DFT results

| compound | space group | system | lab value | functional | remark | result |
|---|---|---|---|---|---|---|
| tetragonal Fe$_{2}$BaPAs | I4mm, No. 107 | -1.5% uniaxial strain along [100] | - | r2SCAN+rVV10 | - | electronic DOS in a window of about ±0.2 eV centered on the Fermi energy 0.559 states/eV per atom; strain energy 1.954 meV per atom; uniaxial tensile stress (negative in compression) -2.225 GPa |
| tetragonal Ga$_{2}$Nb$_{6}$C | P4/mmm, No. 123 | - | - | HSE12s | - | electronic DOS in a window of about ±0.2 eV centered on the Fermi energy 0.451 states/eV per atom |
| hexagonal Cu$_{4}$PtBa | P-6m2, No. 187 | - | - | HISS+SOC | - | average volume per atom 18 Å3/atom |
| orthorhombic AuPtIrTi | Pmmm, No. 47 | - | - | DFT (r2SCAN) | - | lattice parameter a 3.810 Å; lattice constant b 3.944 Å; cell length c 4.068 Å; D$_{calc}$ 17.17 g/cm3; mean distance to the closest neighbouring atom 2.742 Å |
| hexagonal IrCsTe$_{2}$ | P6$_{3}$/mmc, No. 194 | - | - | hybrid DFT (HSE06) | - | calculated E$_{g}$^dir 1.626 eV; m$_{h}$* (harmonic average over directions) 0.974 m_0; Hill-averaged shear modulus G$_{H}$ 27.22 GPa; Young's modulus (Voigt–Reuss–Hill average) 68.85 GPa; elastic stiffness c11 111.1 GPa; elastic stiffness c12 40.53 GPa |
| hexagonal Ga$_{2}$Ag$_{3}$Ca | P6/mmm, No. 191 | - | - | DFT-PBEsol | - | ρλ figure of merit for basal-plane transport 15.96 10⁻¹⁶ Ω m²; ρ$_{0}$ × λ (∥ c) 10.22 10⁻¹⁶ Ω m²; Poisson's ratio (Voigt–Reuss–Hill average) 0.307; isotropic aggregate V$_{P}$ 4.156 km/s; speed of sound (shear waves, polycrystal) 2.193 km/s; Debye temperature (elastic) 272.0 K |
| TiPtSi | F-43m | +1% biaxial strain in the (001) plane, other dimensions held | - | GLLB-SC | - | calculated electronic band gap 1.4 eV |
| monoclinic GaAgP$_{2}$Se$_{4}$S$_{2}$ | C2, No. 5 | - | - | r2SCAN+D3(BJ) | - | ΔH$_{f}$ -0.3 eV/atom |
| Cd3SeSTe | C2221, no. 20 | - | - | DFT (LDA) | - | average electron effective mass 0.05 m_0 |
| Ru2Ga2Ge | P-3m1 | - | - | DFT (r2SCAN) | - | phonon-limited basal-plane resistivity at 300 K 23.72 μΩ-cm; e-ph resistivity at 300 K (I ∥ c) 31.84 μΩ-cm; electron-phonon interaction constant lambda 0.558; electronic mean free path ℓ at 300 K 4.650 nm |
| CdHg2Zn2Te5 | R3m | - | - | DFT-PBEsol | - | Hill-averaged shear modulus G$_{H}$ 16.47 GPa; Young's modulus (Voigt–Reuss–Hill average) 43.93 GPa; elastic stiffness c11 65.47 GPa; elastic stiffness c12 33.96 GPa; elastic stiffness c13 28.98 GPa; elastic stiffness c33 81.39 GPa |
| sphalerite (zinc sulfide) | - | -1% uniaxial strain along [001] | unstrained ZnS (zinc-blende, F-43m): band gap = 3.67 eV (298 K, direct, optical absorption) | r2SCANh | - | calculated electronic band gap 3.4 eV |
| SnGe3C8 | P3m1 | - | - | PET-MAD-S 1.6 (machine-learned potential) | - | ΔH$_{f}$ 1.0 eV/atom |
| Re9CN2 | P-62m | - | - | rVV10 | doubtful: it includes the strain energy of another functional's geometry | formation energy referenced to the P-6m2 phases of Re$_{3}$N and Re$_{3}$C -4.218 meV per atom |
| Mo2Al | I4/mmm | - | - | DFT-PBEsol | - | electronic DOS in a window of about ±0.2 eV centered on the Fermi energy 0.809 states/eV per atom; avg. Fermi velocity v$_{F}$ 3.359 10⁵ m/s; Hill-averaged shear modulus G$_{H}$ 92.06 GPa; Young's modulus (Voigt–Reuss–Hill average) 239.9 GPa; elastic stiffness c11 332.8 GPa; elastic stiffness c12 145.0 GPa |
| tetragonal WBaS$_{4}$ | I4$_{1}$/amd, No. 141 | - | - | vdW-DF3-opt1 | without LO-TO splitting | top zone-centre optical mode 489 cm-1 |
| rhombohedral BiCa$_{2}$SbO$_{6}$ | R-3, No. 148 | - | - | DD-RSH-CAM | - | calculated E$_{g}$^dir 5.279 eV |
| cubic AlNaFr$_{2}$F$_{6}$ | Fm-3m, No. 225 | - | - | DFT (r2SCAN) | - | average volume per atom 17 Å3/atom |
| orthorhombic CuAu | Pmmn, No. 59 | - | - | DFT-PBEsol | - | speed of sound (shear waves, polycrystal) 1.426 km/s; Debye temperature (elastic) 198.2 K |
| tetragonal ordered In$_{0.25}$Ga$_{0.75}$P$_{0.5}$Sb$_{0.5}$ | P-4m2, No. 115 | -2% biaxial strain in the (001) plane | - | PET-MAD-S 1.6 (machine-learned potential) | - | strain energy 5.948 meV per atom; mean in-plane stress σ$_{∥}$ (positive = tensile) -1.886 GPa |
| Rb3Al2GaBi3H3 | R3 | - | - | SevenNet-0+D3(BJ) (machine-learned potential) | without LO-TO splitting | top zone-centre optical mode 1578 cm-1 |
| rhombohedral YLi$_{2}$RbCl$_{6}$ | R-3, No. 148 | - | - | DFT (r2SCAN) | - | static dielectric constant ε$_{0}$ 7 |
| TaCuAl4 | P4/mmm | - | - | MACE-MPA-0 (machine-learned potential) | - | elastic stiffness c44 77.03 GPa; Poisson's ratio (Voigt–Reuss–Hill average) 0.380 |
| tetragonal ordered Hg$_{0.2}$Zn$_{0.8}$Te$_{0.8}$S$_{0.2}$ | I-4, No. 82 | - | - | hybrid DFT (HSE06) | without LO-TO splitting | top zone-centre optical mode 274 cm-1 |
| Ti4VMo3C4 | R3m | - | - | BEEF-vdW | - | calculated electronic band gap 0.0 eV |
| rhombohedral SnInCu | R-3m, No. 166 | - | - | DFT (r2SCAN) | - | electron-phonon resistivity at 300 K 8 μΩ-cm |
| Zr4SiC2Sb | P-6m2 | - | - | DFT (r2SCAN) | - | ΔH$_{f}$ -0.9 eV/atom |
| h-boron nitride | P6$_{3}$/mmc, No. 194 | +1% uniaxial strain along [11-20], other dimensions held | - | GFN1-xTB (tight binding) | - | wavenumber of the lowest-lying optical phonon at the Brillouin zone centre (negative if imaginary) 11.27 cm-1 |
| CrB-type YGe | - | +1.6% biaxial strain in the (001) plane, other dimensions held | unstrained YGe (Cmcm): band gap = 0 eV (metallic, no gap) | WC | - | calculated electronic band gap 0.0 eV |
| trigonal Ag$_{2}$SrSe$_{2}$ | P-3m1, No. 164 | - | - | hybrid DFT (HSE06) | without LO-TO splitting | top zone-centre optical mode 160 cm-1 |
| scheelite-type calcium molybdate | - | +1% biaxial strain in the (001) plane | - | MACE-MPA-0 (machine-learned potential) | - | strain energy 1.132 meV per atom; mean in-plane stress σ$_{∥}$ (positive = tensile) 1.286 GPa |
| triclinic ordered Al$_{0.5}$In$_{0.5}$GaS$_{2}$Se | P1, No. 1 | - | - | DFT (LDA) | - | calculated electronic band gap 0.5 eV |